DFT results

We ran r²SCAN on PbTi2SnO6 (P4mm, #99) (ε_biax = +1.5% in the (110) plane, all other strains zero) and found that its mean NN distance is 1.972 Å, its shortest bond length from Ti to its first coordination sphere is 1.726 Å and its longest center-to-vertex distance in the Ti coordination polyhedron is 1.726 Å.
We ran PBE+D3(BJ) on WS2 (P63/mmc, #194) (ε_biax = +2.4% in the (0001) plane, all other strains zero) and found that its mean NN distance is 2.424 Å, its shortest bond length from W to its first coordination sphere is 2.424 Å and its longest center-to-vertex distance in the W coordination polyhedron is 2.424 Å.
We ran GGA-PBE on Ta3C2 (R3m) (on the lattice of Zr3C2) and found that its mean NN distance is 2.264 Å and its mean radius of the first coordination shell around the tantalum site is 2.321 Å.
We ran GGA-PBEsol on ScAgSe2 (R3m, #160) (cell parameters taken from ScAgS2) and found that its mean NN distance is 2.475 Å and its mean radius of the first coordination shell around the selenium site is 2.568 Å.
We ran GGA-PBE on In3AlNSb3 (Pmm2, #25) (ε_biax = +1% in the (001) plane, all other strains zero) and found that its mean NN distance is 2.604 Å, its shortest bond length from In to its first coordination sphere is 2.381 Å and its longest center-to-vertex distance in the In coordination polyhedron is 2.845 Å.
We ran GGA-PBE on orthorhombic NiSi (Pnma, #62) (+6.75% [100]/[001] shear strain) and found that its mean NN distance is 2.275 Å, its shortest bond length from Ni to its first coordination sphere is 2.234 Å and its longest center-to-vertex distance in the Ni coordination polyhedron is 2.724 Å.
When ordered In0.5Al1.5O3 (Cm, #8) (cell parameters taken from GaAl3O6) is calculated with GGA-PBE, the mean NN distance is 1.823 Å and the average distance from the In site to its 4 nearest neighbors is 1.964 Å.
We ran GGA-PBEsol on In2BSbAs2 (Imm2) (-2.25% biaxial strain in the (001) plane, other dimensions held) and found that its mean NN distance is 2.275 Å, its shortest bond length from B to its first coordination sphere is 2.051 Å and its longest center-to-vertex distance in the B coordination polyhedron is 2.051 Å.
We ran GGA-PBEsol on ordered Sc0.6Al0.4N (Immm, #71) (ε_biax = +1% in the (001) plane, all other strains zero) and found that its mean NN distance is 2.132 Å, its shortest bond length from N to its first coordination sphere is 2.092 Å and its longest center-to-vertex distance in the N coordination polyhedron is 2.253 Å.
We ran GGA-PBE on Ag3CuNi2Sn2 (P-4m2, #115) (+1.6% [100] uniaxial strain, lateral dimensions fixed) and found that its mean NN distance is 2.745 Å, its shortest bond length from Sn to its first coordination sphere is 2.713 Å and its longest center-to-vertex distance in the Sn coordination polyhedron is 3.292 Å.
When HfZr2TaN4 (P4mm) (on the lattice of HfZr2VN4) is calculated with GGA-PBE, the mean NN distance is 2.218 Å and the average distance from the Ta site to its 6 nearest neighbors is 2.242 Å.
When Li4BaN2 (I41/amd, #141) (ε_biax = +1% in the (110) plane, all other strains zero) is calculated with GGA-PBEsol, the mean NN distance is 2.108 Å, the shortest bond length from Li to its first coordination sphere is 1.931 Å and the longest center-to-vertex distance in the Li coordination polyhedron is 2.270 Å.
When ordered Sc0.625Al0.375N (R-3m, #166) (-4.5% [1-100] uniaxial strain, lateral dimensions fixed) is calculated with r²SCAN, the mean NN distance is 2.080 Å, the shortest bond length from Sc to its first coordination sphere is 2.165 Å and the longest center-to-vertex distance in the Sc coordination polyhedron is 2.199 Å.
When Co2Ag3Cu (P2/m, #10) (+0.75% [100]/[010] shear strain) is calculated with GGA-PBEsol, the mean NN distance is 2.563 Å, the shortest bond length from Ag to its first coordination sphere is 2.623 Å and the longest center-to-vertex distance in the Ag coordination polyhedron is 2.833 Å.
When ordered AlP0.75As0.25 (R3m, #160) (+6.75% [1-100]/[0001] shear strain) is calculated with GGA-PBE, the mean NN distance is 2.385 Å, the shortest bond length from Al to its first coordination sphere is 2.379 Å and the longest center-to-vertex distance in the Al coordination polyhedron is 2.477 Å.
We ran GGA-PBE on a 2D sheet of MoS2 (ε_yy = +1.6%, other strain components zero, y in-plane and ⊥ shortest lattice vector) and found that its mean NN distance is 2.415 Å, its separation of the outermost nuclei along the surface normal is 3.111 Å, its shortest bond length from Mo to its first coordination sphere is 2.415 Å and its longest center-to-vertex distance in the Mo coordination polyhedron is 2.427 Å.
We ran LDA on MnFeCo3Pd3 (Pmmm, #47) (+4.5% [100]/[001] shear strain) and found that its mean NN distance is 2.475 Å, its shortest bond length from Pd to its first coordination sphere is 2.471 Å and its longest center-to-vertex distance in the Pd coordination polyhedron is 2.704 Å.
When TaW2Mo (P2/m, #10) (ε_biax = +2.25% in the (001) plane, all other strains zero) is calculated with GGA-PBEsol, the mean NN distance is 2.743 Å, the shortest bond length from Mo to its first coordination sphere is 2.745 Å and the longest center-to-vertex distance in the Mo coordination polyhedron is 2.819 Å.
When HfTi2IrSi4 (Pm, #6) (ε_biax = +3% in the (001) plane, all other strains zero) is calculated with GGA-PBEsol, the mean NN distance is 2.562 Å, the shortest bond length from Ti to its first coordination sphere is 2.549 Å and the longest center-to-vertex distance in the Ti coordination polyhedron is 2.824 Å.
We ran GGA-PBE on oldhamite (CaS) (ε_biax = +2.4% in the (111) plane, all other strains zero) and found that its mean NN distance is 2.901 Å, its shortest bond length from S to its first coordination sphere is 2.901 Å and its longest center-to-vertex distance in the S coordination polyhedron is 2.901 Å.
When ZnSiN2 (P-6m2) (on the lattice of ZnGeN2) is calculated with r2SCAN+rVV10, the mean NN distance is 1.862 Å and the average distance from the Si site to its 3 nearest neighbors is 1.862 Å.
When ζ-Nb4C3 (-1.5% [11-20] uniaxial strain, lateral dimensions fixed) is calculated with GGA-PBEsol, the mean NN distance is 2.168 Å, the shortest bond length from Nb to its first coordination sphere is 2.137 Å and the longest center-to-vertex distance in the Nb coordination polyhedron is 2.229 Å.
We ran rev-vdW-DF2 on MnCl2 (C2/m, #12) (+2.25% [100]/[010] shear strain) and found that its mean NN distance is 2.510 Å, its shortest bond length from Cl to its first coordination sphere is 2.510 Å and its longest center-to-vertex distance in the Cl coordination polyhedron is 2.535 Å.
We ran GGA-PBEsol on ordered ScGa0.5Al0.5O3 (P-6m2, #187) (ε_biax = +1.5% in the (10-10) plane, all other strains zero) and found that its mean NN distance is 1.958 Å, its shortest bond length from Al to its first coordination sphere is 1.880 Å and its longest center-to-vertex distance in the Al coordination polyhedron is 1.897 Å.